Simulation summary

At the evGW0@r²SCAN level, GeAs2Te4 [No. 166] (remark: doubtful) shows a calculated energy gap of 0.23 eV.